rev-vdW-DF2 predicts that Mo(C6H6)(ads) → Mo(ads) + C6H6(ads) on Mo(321) (remark: the barrier may be far too high, as the path may not begin at the reactant's lowest pose; DFT didn't follow the whole path) has a breaking Mo-C bond distance at the TS of 2.76 angstrom, an imaginary frequency of the transition state (magnitude, rigid slab) of 28 cm^-1, a net adsorbate charge at the transition state from Bader analysis of -0.93 e and a ZPE correction to the forward barrier of 0.02 eV.
rev-vdW-DF2 predicts that the reaction MoCp2* + H* → Mo(Cp)* + CpH* on Mo/Si-terminated tetragonal MoSi2(110) (remark: the saddle is only one stage's, and another may be higher; DFT didn't follow the whole path) has a breaking Mo-C bond distance at the TS of 2.88 angstrom, a forming C-H bond distance at the TS of 1.19 angstrom, an imaginary frequency of the transition state (magnitude, rigid slab) of 47 cm^-1, a net adsorbate charge at the transition state from Bader analysis of -0.01 e and a ZPE correction to the forward barrier of 0.11 eV.